Computed values

Nb substituting for Ta (next to 4 Ge and 1 Si) in Ta2V2GeSi (P4mm) (1 in 8) was studied in DFT-r2SCAN, where its density of states within about 0.4 eV of the Fermi energy equals 0.522 states/eV per atom. C1 Co3 Sn1 (R-3m, no. 166) was studied in DFT-PBEsol, where its density of states within about 0.4 eV of the Fermi energy equals 0.854 states/eV per atom, its spin polarization ratio near the Fermi energy equals -7.65 % and its largest single-site spin moment (m_max) equals 0.462 μ_B.